Computed values

Cu(P(CH3)3)Cp adsorbed on Cu(111) / rev-vdW-DF2 / smallest bond length between C of the adsorbate and Cu of the surface 2.32 Å / Cu–C bond distance in the adsorbate 2.30 Å